With r2SCAN meta-GGA, we obtain for diffusion of the Si vacancy along the (211) twin boundary in C11b WSi2 (remark: not checked against measurements) a segregation energy of the defect from the WSi$_{2}$ lattice interior (negative = trapped at the boundary) of -0.52 eV.